First-principles data

orthorhombic silicon(IV) selenide, Pd atom occupying a Si lattice site (Pd_Si), substitution level 1/16 by HSE06+D3(BJ) (remark: doubtful) -> theoretical widest gap in the density of states around E_F 1.293 eV; vs experiment: undoped SiSe2 (phase not stated): band gap 2.4 eV
WAlO4 (tungsten aluminum oxide) (C2/m), Bi atom occupying a W lattice site (Bi_W), substitution level 1/8 by rev-vdW-DF2 (remark: doubtful: it includes the strain energy of another functional's geometry) -> substitution energy 5.25 eV
ordered Ge0.2Si0.8 (I-4m2) by HISS -> theoretical widest gap in the density of states around E_F 1.316 eV, theoretical occupied-unoccupied gap 1.316 eV; vs experiment: Ge0.2Si0.8 (alloy, amorphous): optical gap 1.62 eV (film, hydrogenated (a-Si1-xGex:H), glow discharge)
intermetallic Rh3Cu (I4/mmm), (100) surface, 9.3 Å thick film by HSE03 -> work function φ 5.01 eV
CsK2At3 (P-3m1), (10-10) surface, 9.0 Å thick film by r2SCAN+rVV10 -> electron affinity χ 1.87 eV
In3Sn (Pm-3m), neutral Sn-on-In antisite, 32-atom cell by HSE06 (remark: doubtful) -> density of states within about 0.4 eV of the Fermi energy 0.469 states/eV per atom
MgScInS4 (Imma), Te substituting for S (next to 1 In, 1 Mg and 2 Sc), 1 in 16 by PBEsol -> substitution energy 1.43 eV
Zr4CoRu3Si4 (zirconium cobalt ruthenium silicide) (P-1) by BEEF-vdW -> density of states within about 0.4 eV of the Fermi energy 0.548 states/eV per atom
ordered Sr0.5Ca1.5Zn (P4/mmm), (110) surface, 10.5 Å thick film by PBEsol -> work function φ 2.88 eV
intermetallic Nb5Mo4Al (P4/mmm), (110) surface, 4.6 Å thick film by HSE03 -> work function φ 4.50 eV
CoPt2Cu, (110) film, about 8 Å thick, with Rh for the outermost Co by LDA -> density of states within about 0.2 eV of the Fermi energy 1.226 states/eV per atom, spin polarization around the Fermi energy -42.21 %, maximum site-projected spin moment 1.950 Bohr magnetons
Hf2Zr3C2N3 (I4/mmm), (110) surface, 6.9 Å film by r²SCAN -> work function φ 2.60 eV
ordered AgTe0.5S0.5 (Cmc2_1), (110) surface, 12.2 Å thick film by vdW-DF3-opt1 -> work function φ 4.57 eV
Mn3Co8Si5 (manganese cobalt silicide) (Pm-3m) by PBEsol+DMFT -> largest lasting magnetic moment of any d shell in the paramagnetic regime 3.334 Bohr magnetons, max. d-shell μ_inst 3.524 Bohr magnetons
CaPt2Ga2 (I4/mmm), (100) surface, 4.1 Å film by MS-B86bl (remark: doubtful: it includes the strain energy of another functional's geometry) -> surface energy 1.08 J/m²
HfP2O6F2 (P-3m1), two-dimensional (2D) nanosheet, 3L by HSE06+D3 -> avg. NN distance r_NN 1.558 angstrom, z_max − z_min of the atomic positions 18.56 angstrom, average spacing between adjacent layers 6.153 angstrom
intermetallic TiPt6Sn (P4/mmm), neutral vacancy on the Ti sublattice (V_Ti), 32-atom cell, chemical potentials of the pure elements by r²SCAN -> defect formation enthalpy ΔH_f 3.95 eV
intermetallic PdPb2 (I4/mcm), (100) surface, 17.2 Å thick film by HSE06 -> work function φ 3.87 eV
intermetallic Ti3W (Cmcm), (001) surface, 4.4 Å thick film by PBEsol -> density of states within about 0.2 eV of the Fermi energy 1.582 states/eV per atom
lanthanum orthovanadate (P4/nbm), (100) surface, 11.5 Å thick film by LDA (remark: doubtful: it includes the strain energy of another functional's geometry) -> surface energy 0.71 J/m²
ordered Cd0.6Hg0.4Se (Cm), Mg atom occupying a Cd lattice site (Mg_Cd) (site 2 of 2), substitution level 1/9 by HSE06 -> theoretical widest gap in the density of states around E_F 0.915 eV, theoretical occupied-unoccupied gap 0.915 eV
Tl4Cr2F2ICl5 (C2/m) by HISS -> maximum site-projected spin moment 3.306 Bohr magnetons
BaAuCu (P-6m2), Ag substituting for Au, 1 in 8 by LDA (remark: doubtful: it includes the strain energy of another functional's geometry) -> substitution energy 0.85 eV
Ga3Al5N7As (Cm), Sn atom occupying a Ga lattice site (Sn_Ga) (site 1 of 3), substitution level 1/6 by r²SCAN (remark: doubtful: the result may have an error that comes from the set-up or the analysis) -> average distance from the dopant site to its 4 nearest neighbors 2.350 angstrom
Sc5MnCu4 (P4/mmm), (110) surface, 6.7 Å film by PBEsol -> work function φ 3.59 eV
intermetallic Pd2AgCu5 (I4/mmm), neutral vacancy on the Pd sublattice (V_Pd), 32-atom supercell by PBEsol -> density of states within about 0.4 eV of the Fermi energy 0.343 states/eV per atom
intermetallic HfTiAuCu (P4mm), (110) surface, 6.9 Å thick film by HISS (remark: doubtful: it includes the strain energy of another functional's geometry) -> surface energy 1.89 J/m²
intermetallic Ba4PdCuZn2 (P-6m2), (11-20) surface, 11.2 Å thick film by r²SCAN -> work function φ 2.50 eV
ordered NaAl0.5Ga0.5PH (Cm) by r²SCAN -> average electron effective mass 0.41 m_e
intermetallic MnCoPtZn (F-43m), neutral vacancy on the Co sublattice (V_Co), 32-atom supercell by r²SCAN -> average outward breathing displacement of the defect's nearest neighbours -0.031 angstrom, max. displacement of host atoms 0.046 angstrom
Pd6AgZn2 (Fmmm), (010) surface, 10.9 Å film by SOGGA -> work function φ 4.99 eV
In2AlNP2 (Imm2), (100) surface, 9.4 Å thick film by PBEsol -> surface energy 0.59 J/m²